DFT results

| formula | space group | functional | magnetic moment per atom [μ_B/atom] |
|---|---|---|---|
| As2 K3 Tl3 | R32 | r2SCAN+rVV10 | 0.00 |
| Li1 Mo1 O6 P1 | P1 | r2SCAN meta-GGA | 0.00 |
| Cu1 S2 Tl1 Zn1 | I$\bar{4}$m2 | r2SCAN+rVV10 | 0.00 |
| Ag1 Cl2 K3 | P$\bar{3}$m1 | r2SCAN+rVV10 | 0.00 |
| Ga1 Li3 O5 Si1 | Pna2$_{1}$ | r2SCAN meta-GGA | 0.00 |
| F6 H2 Si1 Zn2 | Cmce | HSE06+D3 | 0.00 |
| Zn(NH$_{3}$)CN$_{2}$ | P2$_{1}$2$_{1}$2$_{1}$ | r2SCAN+rVV10 | 0.00 |
| B2 Ir2 Na1 | Fddd | r2SCAN meta-GGA | 0.00 |
| B3 Cr2 | Cmcm | r2SCAN meta-GGA | 0.00 |
| lead chloroplatinate (PbPtCl$_{6}$) | R$\bar{3}$m | r2SCAN+rVV10 | 0.00 |
| LiSrAl | P-6m2 | DFT (PBE) | 0.00 |
| CsSb4O6I | P6/mmm | r2SCAN+rVV10 | 0.00 |
| Co1 P2 V1 | P$\bar{3}$m1 | r2SCAN meta-GGA | 0.00 |
| Be1 F4 Ge1 | Pmn2$_{1}$ | DFT (PBEsol) | 0.00 |
| Ge1 S3 Y4 | R$\bar{3}$m | r2SCAN meta-GGA | 0.00 |
| chalcopyrite AgGaSe2 | I-42d | r2SCAN+D4 | 0.00 |